Crystal; Space group; Case; Theory; Result
WNb2S4Se2; P3m1; +1.5% biaxial strain in the (0001) plane; r²SCAN+D3(BJ); average volume per atom 20.8 Å³/atom
lead cobalt sulfide PbCoS₂; P4/nmm, tetragonal; in the BaCoS₂ lattice; PBEsol+DMFT; "largest lasting magnetic moment of any d shell in the paramagnetic regime 1.279 μ_B; maximum equal-time d-shell moment 1.732 μ_B; quasiparticle mass enhancement 3.946"
strontium zinc oxide; R3̄m, rhombohedral; -; HSE06; me* 0.53 m0
manganese tetraboride; Pnnm, orthorhombic; uniaxial strain ε = -1.5% along [001]; MACE-MPA-0 (machine-learned potential); "E(ε) − E(0) 1.518 meV per atom; axial stress under uniaxial loading (tensile positive) -4.464 GPa"
indium(I) selenide; C2/m, monoclinic; +2.4% (100) biaxial strain, out-of-plane dimension fixed; r2SCAN; electronic DOS in a window of about ±0.2 eV centered on the Fermi energy 0.105 states/eV per atom
PdNi₅Te₆Se₂; R3m, rhombohedral; -1% (0001) biaxial strain; r2SCAN; "a 7.355 Å; c lattice constant 18.79 Å; mass density 7.488 g/cm3; mean distance to the closest neighbouring atom 2.459 Å; shortest Ni–X distance (X in the first shell) 2.344 Å; maximum first-shell Ni–neighbour separation r_max 2.587 Å"
CdHg₇S₅Se₃; P3m1, trigonal; -; SevenNet-0 (machine-learned potential); average volume per atom 28.4 Å³/atom
sodium scandium gallium nitride Na₃Sc₃Ga₂N₆; P6̄, hexagonal; +1.6% (0001) biaxial strain, out-of-plane dimension fixed; SevenNet-l3i5 (machine-learned potential); "E(ε) − E(0) 3.220 meV per atom; avg. in-plane stress (+ = tension) 2.266 GPa"
potassium calcium fluoride K₃Ca₂F₇; I4/mmm, tetragonal; -; TM; me* 0.58 m0
Sr2Zn4GeSi3; P-4m2; -; PET-MAD-S 1.6 (machine-learned potential); formation enthalpy -0.36 eV per atom
Au2InBi2; P63/mmc; -; PET-OMAD-S (machine-learned potential); formation enthalpy -0.05 eV per atom
C₂H₂N₄O₁₂; P2₁/c, monoclinic; +1.2% (010) biaxial strain; DD-RSH-CAM; calculated Eg (direct) 9.505 eV